{"compound": "gas-phase ion-pair formation e⁻ + ZrMeF → ZrF⁺ + CH3⁻ + e⁻", "method": "r2SCAN-D4//ωB97X-D3(BJ)", "remark": "not checked against measurements; a ground state's spin is unsure", "thermochemical threshold energy at 0 K [eV]": 9.75}
{"compound": "silicon-I", "system": "Mo at an interstitial site (Mo_i), charge +1, spin 1/2, about C3v symmetry, nucleus: Si with 4 Si at 2.36 to 2.37 Å, 5.93 Å from the atom with the most spin, mean of 3 alike", "method": "DD-PBE0 on HSE06 geometries", "remark": "sensitive to the k-mesh", "net spin on the atom (in its Voronoi cell) [electrons]": 0.009}
{"compound": "NiSi", "space_group": "Pnma", "system": "free-standing 1.5 nm diameter [100] nanowire, 76 atoms per repeat, as Ni38Si38, 300 K, current along the wire", "method": "DFT (r2SCAN)", "remark": "not checked against measurements; the k-mesh may miscount a channel", "ballistic conductance [G₀]": 7.56, "ballistic conductance per cross-sectional area [×10¹⁵ S/m²]": 0.332, "ratio to the bulk's ballistic conductance per area": 0.512, "ratio to the bulk's conductivity (at the same constant relaxation time)": 0.342}
{"compound": "hexagonal close-packed Ru(10-11) with one O adsorbate per cell", "system": "terminated with the top layer 0.34 Å above the second layer, surface cell area 105 Å²", "method": "r2SCAN + Boltzmann transport", "remark": "this method missed its lab check", "diffuseness 1 - p of electron scattering (share of drift momentum lost, 0 if specular)": 0.660, "added resistivity times thickness per surface of a thick film (averaged over current directions) [μΩ cm nm]": 5.95, "added resistivity times thickness per surface of a thick film (current along [1-210]) [μΩ cm nm]": 5.65, "added resistivity times thickness per surface of a thick film (current along [10-1-2]) [μΩ cm nm]": 6.25, "diffuse-scattering cross-section per defect [Å²]": 14.5, "rise in resistivity times thickness over the clean surface's, scaled to one defect per nm² [μΩ cm nm]": 1.31}
{"compound": "Si_C near the 4H-SiC(1-100)/SiO2 interface", "system": "0.2 Å into the amorphous SiO2 from interface 1, at a site bonded to 1 O + 3 Si, Fermi level at the VBM of 4H-SiC, against Si and graphite", "method": "HISS", "remark": "one site in one model; not checked against measurements", "formation energy (charge +1) [eV]": -0.16, "formation energy (charge 0) [eV]": 0.53, "formation energy (charge -1) [eV]": 4.71, "formation energy (charge -2) [eV]": 9.32}
{"compound": "adsorbate-free Ir (111) facet", "system": "surface Ir atom (bonded to 9 Ir, and to N of the adsorbate; 0.1 Å above the adsorbate-free surface's top heavy atom) beside intact adsorbed aniline, coverage = 0.98/nm2", "method": "r2SCAN ΔSCF on r2SCAN+rVV10 geometries", "remark": "its lab check passed, but had no case like this", "core-level Ir 4f7/2 binding energy (from the Fermi level, calibrated to one measured line) [eV]": 60.65, "core-level Ir 4f7/2 binding-energy shift (relative to the substrate's own line) [eV]": -0.16, "initial-state part of the Ir 4f7/2 shift (relative to the substrate's own line) [eV]": -0.24, "final-state (screening) part of the Ir 4f7/2 shift (relative to the substrate's own line) [eV]": 0.08}
{"compound": "H interstitial in low-density amorphous InGaZnO4 (4.75 g/cm³)", "system": "structure 5, 168 atoms per cell", "method": "r2SCAN + transition-state theory", "remark": "a learned potential made the glass; the activation energy is too high, to judge by measurements", "activation energy of the defect's diffusivity (charge +1, 100 to 400 °C) [eV]": 1.52, "log10 of the diffusivity's Arrhenius prefactor in cm²/s (charge +1, 100 to 400 °C)": -1.1}
{"compound": "α-cristobalite SiO2(101) surface with 4.9 single silanol groups per nm²", "system": "Cl atom (in Cl3HOTa; bonded to Ta; Cl-Ta 2.38 Å; one of 2 alike) of the adsorbed product of the step O-TaCl4* + H2O → O-TaCl3(OH)* + HCl (earlier: TaCl5 binds at O-H and loses Cl as HCl), coverage = 0.61/nm2", "method": "r2SCAN ΔSCF on r2SCAN+rVV10 geometries", "remark": "not checked against measurements; the product may have lower forms", "core-level Cl 2p3/2 binding-energy shift (relative to Cl bonded to Ta in gaseous TaCl5, the mean over its unlike such atoms) [eV]": -1.21, "initial-state part of the Cl 2p3/2 shift (relative to Cl bonded to Ta in gaseous TaCl5, the mean over its unlike such atoms) [eV]": -0.78, "final-state (screening) part of the Cl 2p3/2 shift (relative to Cl bonded to Ta in gaseous TaCl5, the mean over its unlike such atoms) [eV]": -0.43}